Calculated properties

Task: estimate the PBE0-D3(BJ) result for the gas-phase reaction Mo(NtBu)2(Me-amd)2 → Mo(NtBu)2(Me-amd) + Me-amd (Me-amd: N,N'-dimethylacetamidinato) (remark: not checked against measurements).
Answer: BDE_298 269.5 kJ/mol and reaction entropy at 298 K and 1 bar 220 J/(mol K)

Q: What does ωB97M-V//PBE0-D3(BJ) give for the gas-phase reaction GeMe3(NEtMe) → GeMe3 + NEtMe (remark: not checked against measurements)?
A: The BDE_298 is 311.4 kJ/mol, the ΔG (298 K, 1 bar) is 254 kJ/mol, the ΔG (500 K, 1 bar) is 215 kJ/mol and the ΔG (700 K, 1 bar) is 177 kJ/mol.

Task: estimate the ωB97M-V//PBE0-D3(BJ) result for the gas-phase reaction Hf(NMe2)3(acac) → Hf(NMe2)3 + acac (acac: acetylacetonato) (remark: not checked against measurements).
Answer: BDE_298 536.9 kJ/mol, ΔG (298 K, 1 bar) 470 kJ/mol, ΔG (500 K, 1 bar) 424 kJ/mol and ΔG (700 K, 1 bar) 379 kJ/mol

Q: What does PBE0-D3(BJ) give for the gas-phase reaction ZrF2Cl2 → ZrF2Cl + Cl (remark: not checked against measurements)?
A: The BDE_298 is 483.7 kJ/mol and the reaction entropy at 298 K and 1 bar is 138 J/(mol K).

Q: What does ωB97M(2)//PBE0-D3(BJ) give for the gas-phase reaction Ga(acnac) → Ga + acnac (acnac: 4-methylamino-3-penten-2-onato) (remark: not checked against measurements)?
A: The BDE_298 is 405.5 kJ/mol.

Q: What does CCSD(T)//PBE0-D3(BJ) give for the gas-phase reaction SbI2 → SbI + I?
A: The BDE_298 is 192.0 kJ/mol.

Task: estimate the PBE0-D3(BJ) result for the gas-phase reaction GaMe2(CH2SiMe3) → GaMe2 + CH2SiMe3 (remark: not checked against measurements).
Answer: BDE_298 313.1 kJ/mol and reaction entropy at 298 K and 1 bar 182 J/(mol K)

Task: estimate the r2SCAN-D4//PBE0-D3(BJ) result for the gas-phase reaction InMe2(dmae) → InMe2 + dmae (dmae: 2-dimethylaminoethoxo) (remark: not checked against measurements).
Answer: BDE_298 351.8 kJ/mol

Q: What does PBE0-D3(BJ) give for the gas-phase reaction ZnMe2(SMe2) → ZnMe2 + Me2S (remark: not checked against measurements)?
A: The BDE_298 is 24.5 kJ/mol and the reaction entropy at 298 K and 1 bar is 131 J/(mol K).

Task: estimate the CCSD(T)//PBE0-D3(BJ) result for the gas-phase reaction PCl2 → PCl + Cl.
Answer: BDE_298 311.3 kJ/mol

Q: What does r2SCAN-D4//PBE0-D3(BJ) give for the gas-phase reaction Re(SiH3)(CO)5 → Re(CO)5 + SiH3 (remark: not checked against measurements)?
A: The BDE_298 is 261.4 kJ/mol.

Q: What does ωB97M-V//PBE0-D3(BJ) give for the gas-phase reaction Si(NEtMe)(OMe)3 → Si(NEtMe)(OMe)2 + OMe (remark: not checked against measurements)?
A: The BDE_298 is 514.1 kJ/mol, the ΔG (298 K, 1 bar) is 460 kJ/mol, the ΔG (500 K, 1 bar) is 422 kJ/mol and the ΔG (700 K, 1 bar) is 384 kJ/mol.

Q: What does ωB97M(2)//PBE0-D3(BJ) give for the gas-phase reaction Ge(nPr)4 → Ge(nPr)3 + nPr?
A: The BDE_298 is 331.9 kJ/mol.

Task: estimate the CCSD(T)//PBE0-D3(BJ) result for the gas-phase reaction Si(NH2)4 → Si(NH2)3 + NH2 (remark: not checked against measurements).
Answer: BDE_298 476.3 kJ/mol

Q: What does ωB97M(2)//PBE0-D3(BJ) give for the gas-phase reaction HfF4(C2H4) → HfF4 + C2H4 (remark: not checked against measurements)?
A: The BDE_298 is 33.2 kJ/mol.

Q: What does ωB97M(2)//PBE0-D3(BJ) give for the gas-phase reaction SiH2(NH3) → SiH2 + NH3 (remark: not checked against measurements)?
A: The BDE_298 is 109.9 kJ/mol.

Task: estimate the ωB97M-V//PBE0-D3(BJ) result for the gas-phase reaction SnMe3(OiPr) → SnMe3 + OiPr (remark: not checked against measurements).
Answer: BDE_298 347.8 kJ/mol, ΔG (298 K, 1 bar) 296 kJ/mol, ΔG (500 K, 1 bar) 258 kJ/mol and ΔG (700 K, 1 bar) 220 kJ/mol

Q: What does CCSD(T)//PBE0-D3(BJ) give for the gas-phase reaction BBr3(py) → BBr3 + pyridine (py: pyridine)?
A: The BDE_298 is 125.6 kJ/mol.

Q: What does ωB97M(2)//PBE0-D3(BJ) give for the gas-phase reaction ReCp(CO)2(py) → ReCp(CO)2 + pyridine (py: pyridine) (remark: not checked against measurements)?
A: The BDE_298 is 199.4 kJ/mol.

Task: estimate the CCSD(T)//PBE0-D3(BJ) result for the gas-phase reaction Ni(PF3)4 → Ni(PF3)3 + PF3.
Answer: BDE_298 159.0 kJ/mol

Q: What does CCSD(T)//PBE0-D3(BJ) give for the gas-phase reaction YCl2(NEt2) → YCl2 + NEt2 (remark: not checked against measurements)?
A: The BDE_298 is 378.1 kJ/mol.

Q: What does r2SCAN-D4//PBE0-D3(BJ) give for the gas-phase reaction TiCl3(NH2) → TiCl3 + NH2 (remark: not checked against measurements)?
A: The BDE_298 is 341.3 kJ/mol.

Task: estimate the ωB97M-V//PBE0-D3(BJ) result for the gas-phase reaction Hf(nPr)Cl3 → HfCl3 + nPr (remark: not checked against measurements).
Answer: BDE_298 306.4 kJ/mol, ΔG (298 K, 1 bar) 253 kJ/mol, ΔG (500 K, 1 bar) 215 kJ/mol and ΔG (700 K, 1 bar) 177 kJ/mol

Q: What does r2SCAN-D4//PBE0-D3(BJ) give for the gas-phase reaction TiCpMe3 → TiCpMe2 + Me?
A: The BDE_298 is 236.3 kJ/mol.